Simulation summary

Crystal, System, Method, Remark, Result
V_O–N pair near the amorphous Al2O3/1L MoS2 heterointerface, distance from interface 1 into the amorphous Al2O3: 1.5 Å, HSE06+D3(BJ), one site in one model; this method missed its lab check, transition level above valence band of monolayer MoS2 (0/-1) 1.92 eV
"one Ca atom on free-standing monolayer 1T-SnS2 with two S vacancies, one in each face and as close as they can be", -, r2SCAN+rVV10, this method missed its lab check; may not be converged, energy relative to the free atom (at the transition state for passing through) -2.40 eV; energy relative to bulk Ca (at the transition state for passing through) -0.16 eV; energy relative to an adatom on the pristine sheet (at the transition state for passing through) 1.71 eV
"amorphous mixed oxide of indium, gallium and zinc in the atomic proportions 2:3:1", "Ga atom (bonded to 5 O; 3.51 Å from the defect) at an O vacancy (charge +2; the missing O was bonded to 1 In, 1 Ga and 1 Zn; nearest metals Zn at 1.7 Å, Ga at 1.9 Å, In at 2.3 Å, Ga at 3.5 Å and Ga at 3.8 Å)", r2SCAN meta-GGA, "not checked against measurements; a learned potential made the glass; without the cell's charged background, about 0.2 eV higher per unit of positive charge; with the core hole its sign may differ", initial-state Ga 1s binding-energy shift (relative to its element's mean in the defect-free film) 0.22 eV; initial-state Ga 1s binding-energy shift (relative to the same atom without the defect) 0.36 eV
gaseous CoF(CO)2, name: dicarbonylfluorocobalt, G0W0@ωB97X-D3(BJ)//ωB97X-D3(BJ), not checked against measurements, "binding energy of occupied level 13 (counted from the highest, with levels of like energy grouped) 13.2 eV; binding energy of occupied level 14 (counted from the highest, with levels of like energy grouped) 13.6 eV; binding energy of occupied level 15 (counted from the highest, with levels of like energy grouped) 15.8 eV; binding energy of occupied level 16 (counted from the highest, with levels of like energy grouped) 16.2 eV; binding energy of occupied level 17 (counted from the highest, with levels of like energy grouped) 16.9 eV; binding energy of occupied level 18 (counted from the highest, with levels of like energy grouped) 17.1 eV"